Calculated properties

PBEsol on HSE06 geometries gives a lithium atom occupying a gallium lattice site in beta-Ga2O3 (charge -1, spin 1/2, on the Ga site with 4 O at a mean 1.84 Å, about Cs symmetry, nucleus: Ga with 4 O at 1.83 to 1.86 Å, 4.27 Å from the atom with the most spin) (remark: the isotropic part lacks core polarization) an isotropic hyperfine parameter a(⁶⁹Ga) of -5.31 MHz and an anisotropic part (A∥ − a_iso)/2 of the ⁶⁹Ga hyperfine interaction of 0.21 MHz.
HSE predicts that F on O's site next to Y on Hf's site in HfO2 in Pca21 (in its lowest form at each charge) (remark: the supercell may bias an open shell's anisotropy; not checked against measurements) has an E_f(strained) − E_f(unstrained) for q = +1 at E_F = E_VBM, hydrostatic ΔV/V_0 = -1.5% of 152 meV, an E_f(strained) − E_f(unstrained) for q = +1 at E_F = E_VBM, hydrostatic ΔV/V_0 = +1.5% of -153 meV, a strain-induced shift in formation energy under -2% in-plane biaxial strain on (001), q = +1, E_F = E_VBM of 247 meV, a strain-induced shift in formation energy under +2% in-plane biaxial strain on (001), q = +1, E_F = E_VBM of -229 meV, a strain-induced shift in formation energy for charge state q = +1 with E_F at the valence band maximum, uniaxial stress along [100], ε = -1% of 18 meV and a strain-induced shift in formation energy for charge state q = +1 with E_F at the valence band maximum, uniaxial stress along [100], ε = +1% of -25 meV.
r²SCAN with semicore states gives a Ga atom (bonded to 4 O at 1.83 to 1.88 Å) (the 2nd highest in coupling of 3 such) in amorphous Ga-Zn-O with Ga:Zn = 1:1 (undefected host, quenched structure no. 6) (remark: such values missed their lab check; a learned potential made the glass) a quadrupole interaction constant C_Q of the ⁷¹Ga nucleus of -12.1 MHz.
rev-vdW-DF2 predicts that the band of the symmetric C-H stretch of CH3 bonded to Si (3 modes per cell) at the reacting site before the step Cl* + SiMe3* → SiMe3Cl (earlier: SiMe3Cl dissociates at its bond to Cl) on Ir(111) with no preadsorbed species (1.0 nm² surface cell) has an average interatomic distance in the bonds that stretch of 1.105 Å.